| formula | symmetry | system | functional | theoretical smallest direct gap [eV] |
|---|---|---|---|---|
| Rb<sub>4</sub>HCl<sub>2</sub>Br | P2/m, monoclinic | in the unit cell of Cs<sub>4</sub>HCl<sub>2</sub>Br | vdW-DF-cx | 3.533 |